First-principles data

vdW-DF2 run on PbO (lead oxide) (space group No. 31) finished: formation energy = -1.30 eV per atom [experiment: PbO (litharge, P4/nmm): formation enthalpy = -219.4 kJ/mol (298.15 K)]
PBE+D3(BJ) run on 1T-SnSSe, two-dimensional structure, 4 layers (remark: doubtful) finished: electron affinity = 5.04 eV